First-principles data

RPBE//rev-vdW-DF2 run on the reaction COOH* → CO* + OH* on N/Ti-terminated TiN(100) (remark: the saddle is mainly another motion than the bond's breaking) finished: ETS − EIS, with the adsorbed reactant as initial state = 0.44 eV
DD-RSH-CAM run on zinc-blende GaP (F-43m), N on P's site finished: nearest-neighbor N-Ga distance (charge state 0) = 2.07 Å, off-center distance of the N dopant, charge state 0 = 0.00 Å, nearest-neighbor N-Ga distance (charge state -1) = 2.03 Å, off-center distance of the N dopant, charge state -1 = 0.02 Å
r2SCAN+rVV10 run on amorphous SiO2 with 4.1 F per nm², with adsorbed CH4, intact molecule, surface coverage 0.69 nm^-2 (remark: one small patch, and a learned potential made the glass; the surface is metastable, as it has a lower form) finished: substrate deformation energy E_def,sub = 0.00 eV, E_def(adsorbate) = 0.00 eV, E_int between the deformed adsorbate and surface = -0.20 eV, Ec^nl contribution to E_ads = -0.15 eV, zero-point energy change upon adsorption (ΔZPE) = 0.03 eV, highest harmonic wavenumber of the adsorbate = 3161 cm⁻¹
RPBE run on CaF2 (Fm-3m), fluorite-type structure, in shear on (001) along [100], other stresses relaxed finished: true shear stress at a shear strain of 1.4% = 0.32 GPa, true shear stress at a shear strain of 3.5% = 0.80 GPa, true shear stress at a shear strain of 7% = 1.59 GPa, true shear stress at a shear strain of 10.5% = 2.36 GPa, true shear stress at a shear strain of 14% = 3.11 GPa, true shear stress at a shear strain of 17.5% = 3.82 GPa
HSE06 ΔSCF on r2SCAN+rVV10 geometries run on hydroxylated monoclinic ZrO2 (-111) facet with 4.5 μ-OH groups per nm², F atom (bonded to Zr of the surface; accepting an H bond from O) of reacted HF (split into F (on Zr) and H (on O)), coverage = 0.75/nm2 (remark: not checked against measurements; other products may be lower) finished: F 1s XPS chemical shift referenced to the F atom bonded to H in the free HF molecule = -5.55 eV
r2SCAN meta-GGA run on amorphous InGaZnO_x (In/Ga/Zn molar ratio 1/3/2), O atom (bonded to 1 In and 2 Ga; 3.64 Å from the defect) at an O vacancy holding one H (charge -1; as H on metal; the missing O was bonded to 3 Ga; nearest metals Ga at 1.6 Å, Ga at 1.8 Å, Ga at 2.1 Å, Ga at 3.4 Å and Ga at 3.6 Å) (remark: such values missed their lab check; a learned potential made the glass; metals trap two of the electrons, and in HSE06 such forms are almost never as stable as charge +1) finished: oxygen-17 quadrupolar coupling C_Q = 2.33 MHz, asymmetry parameter of the nuclear quadrupole interaction = 0.39
B3LYP-D4/C-PCM run on first transition state in the aqueous cleavage of the Si-Si bond of SiH2(OH)-Si(OH)3 (a cluster model of silicon) by HF, 3 further explicit waters, etchant at 1 mol/L, associative path; at this point: Si-F forms and 2 H transfers finished: internuclear distance of the scissile Si–Si bond to the leaving group = 2.350 Å, magnitude of the imaginary vibrational frequency = 98 cm⁻¹, interatomic distance r(Si-F) for the developing bond = 2.569 Å, entering group–reaction centre–leaving group angle = 85 deg
DD-RSH-CAM run on rhombohedral molybdenum disulfide, Sb on the Mo site (Sb_Mo) (remark: this method missed its lab check) finished: highest stable defect charge state = 0.00 e, lowest stable defect charge state = -1 e
rev-vdW-DF2//r2SCAN+rVV10 run on Cu2O(100) with 5.6 bridging OH per nm² (a model of copper's native oxide), reaction [C2H5O]* + Hf(NMe2)4 → NMe2* + [C2H5O]Hf(NMe2)3 (Hf(NMe2)4 = tetrakis(dimethylamido)hafnium) at a full inhibitor layer of ethanol (bound by EtOH + OH* → C2H5O* + H2O; 5.6 per nm²), less one molecule per cell,, 1.43 nm² cell (remark: not checked against measurements; other bonds change too) finished: reaction energy from the separated reactants to the separated products = 0.57 eV
r2SCAN with a full core hole run on non-crystalline Ga2O3, O atom (neighbours Ga at 1.80 Å (which has 4 O), Ga at 1.82 Å (4 O), Ga at 2.34 Å (4 O); 3.01 Å from the defect) at an O vacancy (charge 0; the missing O was bonded to 3 Ga; nearest metals Ga at 1.1 Å, Ga at 1.7 Å, Ga at 2.6 Å, Ga at 3.1 Å and Ga at 3.5 Å), broadening of 1 eV, energy axis shifted so the ZnO peak matches experiment (remark: such values missed their lab check; a learned potential made the glass) finished: oxygen K-edge XAS onset (0.25 Mb cross-section threshold) = 531.98 eV, absorption-weighted mean photon energy ⟨E⟩ at the O K edge from 528 to 548 eV = 538.57 eV, location of the 1st of 3 maxima in the O K-edge absorption cross-section = 535.3 eV, energy of the 2nd of 3 peaks in the O K-edge XANES = 539.3 eV, O K-edge photoabsorption peak location (no. 3 of 3) = 545.2 eV
PBEsol ΔSCF on r2SCAN+rVV10 geometries run on gaseous (tert-butylimido)tris(dimethylamido)tantalum (Ta(NtBu)(NMe2)3), Ta atom (bonded to 4 N), one molecule in free space (remark: its lab check passed, but lacked some of these elements; less sure for a transition metal in a compound) finished: XPS chemical shift of Ta 4f7/2 vs. Ta bonded to 5 Cl in TaCl5(g) = -4.64 eV
DFT (PBEsol) run on diffusion of the interstitial O along the (211) twin boundary in C11b WSi2 (remark: not checked against measurements) finished: segregation energy relative to the same defect in bulk WSi2 (negative = favourable) = -2.10 eV
r2SCAN-D4//PBE0-D3(BJ) run on gaseous ScF (remark: a ground state's spin is unsure) finished: relative energy of the triplet state (singlet = 0) = -1.9 kJ mol⁻¹
B3LYP-D4/C-PCM run on first transition state in the aqueous cleavage of the Si-N bond of Si(NH2)2F-NHSiH3 (a cluster model of silicon nitride) by acid hydrolysis with H3O⁺, 1 further explicit water, etchant at 1 mol/L, associative path; at this point: Si-O forms finished: internuclear distance of the scissile Si–N bond to the leaving group = 1.684 Å, magnitude of the imaginary vibrational frequency = 76 cm⁻¹, interatomic distance r(Si-O) for the developing bond = 2.898 Å, entering group–reaction centre–leaving group angle = 73 deg
r2SCAN meta-GGA run on trinickel silicide (Pm-3m) (remark: not checked against measurements) finished: ballistic-limit conductance per cross-sectional area, current crossing the (001) plane = 0.283 ×10¹⁵ S/m², ballistic-limit conductance per cross-sectional area, current crossing the (110) plane = 0.317 ×10¹⁵ S/m², ballistic-limit conductance per cross-sectional area, current crossing the (111) plane = 0.320 ×10¹⁵ S/m², ⟨G/A⟩ in the ballistic limit, averaged over all plane normals = 0.311 ×10¹⁵ S/m²
rev-vdW-DF2 run on reaction Mo(N(CH3)2)2(NH3)* → Mo(N(CH3)2)(NH3)* + N(CH3)2* on Mo/N-terminated β-Mo2N(001) (remark: this method puts whole depositions too far uphill) finished: ΔrE for separately adsorbed species = 0.75 eV